Calculated properties

Mg2BeHg9S6Te6 (Cm) by DFT (PBEsol) -> volume per atom 28 A^3/atom
AlB3N3As (Pm) by OFR2 -> D(E) averaged from about 0.2 eV below to about 0.2 eV above EF 0.139 states/eV per atom
ordered Zr0.5Ti1.5Ge (Fmm2), +0.8% uniaxial strain along [100] by r2SCAN meta-GGA -> volume per atom 17 A^3/atom
Zn3Hg3Se5Te (C2/m) by PET-MAD-S 1.6 (machine-learned potential) -> volume per atom 23 A^3/atom
W7O6F30 (R-3), on the lattice of Te7O6F30 by rVV10 -> calculated lowest direct band-gap energy E_dir 3.113 eV
TiSn2Se6 (R-3) by r²SCAN+D3(BJ) -> D(E) averaged from about 0.2 eV below to about 0.2 eV above EF 0.178 states/eV per atom
MoNiCuAl (P4mm), -1% biaxial strain in the (100) plane by PET-OMat-S (machine-learned potential) -> strain energy 1.603 meV atom⁻¹, average in-plane stress (tensile positive) -2.008 GPa
VSCl (C2/m), -2.4% uniaxial strain along [010], other dimensions held by rev-vdW-DF2 -> strain energy 4.749 meV atom⁻¹, applied uniaxial stress (σ > 0 for tension) -3.090 GPa
inverse spinel Mg2TiO4 (Imma), +3% biaxial strain in the (001) plane, other dimensions held by DFT (PBEsol) -> mean nearest-neighbour distance 1.996 Å, shortest Ti–neighbor distance in the first coordination shell 1.932 Å, maximum first-shell bond length around titanium 2.036 Å
LaFeCN (P4/nmm), at 20 GPa by r2SCAN meta-GGA -> D(E) averaged from about 0.2 eV below to about 0.2 eV above EF 0.358 states/eV per atom
ZnSiO3 (R32) by SevenNet-l3i5 (machine-learned potential) -> shear modulus (VRH average) 70.79 GPa, Hill-averaged Young's modulus 190.2 GPa, c11 302.7 GPa, c12 197.4 GPa, c13 103.4 GPa, c33 405.0 GPa
C4O2Se4 (P2_1/c), at 1.5 GPa by PET-OMAD-S+D3(BJ) (machine-learned potential) (remark: doubtful: it relaxed to a cell whose proportions differ from the given one's by over 8%) -> volume per atom 16 A^3/atom
LaY2RhPd2Si3 (Amm2) by MACE-MPA-0 (machine-learned potential) -> formation energy per atom -0.9 eV/atom
Cd2Sn2PSb3 (C2), -1.2% biaxial strain in the (001) plane by r2SCAN meta-GGA -> unit-cell edge length a 13.88 Å, unit-cell parameter b 6.358 Å, cell length c 6.440 Å, volumetric mass density 5.583 g cm⁻³, mean nearest-neighbour distance 2.652 Å, shortest Sn–neighbor distance in the first coordination shell 2.551 Å
Li2SrGeS3Se (Cm) by PET-OMat-S (machine-learned potential) -> bulk modulus 39 GPa
Fr3HF2 (P-3m1) by DFT (PBEsol) -> lowest optical phonon frequency at Γ (imaginary shown as negative) 27.85 cm^-1, ε∞ (isotropic average) 2.945, directionally averaged long-wavelength refractive index 1.716, birefringence (ne − no) 0.005